First-principles data

LaRh2As2 in P4/nmm
functional: GGA-PBE
formation energy from the elements: -1.0 eV per atom